Task: estimate the HSE06 result for hexagonal perovskite Ta4Ba5O15.
Answer: theoretical maximum bandgap in the neighbourhood of the Fermi energy 4.652 eV and theoretical E_LUMO − E_HOMO 4.652 eV
As measured, it has a band gap of 3.9 eV (layered perovskite type, powder).

Q: What does HSE06 give for a neutral In vacancy in MgInGaO4 (space group Imma) (28-atom cell)?
A: The theoretical maximum bandgap in the neighbourhood of the Fermi energy is 1.762 eV, the theoretical E_LUMO − E_HOMO is 0.000 eV, the total spin magnetic moment of the cell is 3 μ_B and the largest atomic spin magnetic moment is 0.716 μ_B.

Q: What does HSE06 give for AlLuO3 (space group #74)?
A: The theoretical maximum bandgap in the neighbourhood of the Fermi energy is 6.299 eV and the theoretical E_LUMO − E_HOMO is 6.299 eV.

Task: estimate the ωB97X result for Sn substituting for Bi in BiTeO3I (space group P21/c) (1 in 4) (remark: doubtful).
Answer: theoretical maximum bandgap in the neighbourhood of the Fermi energy 5.312 eV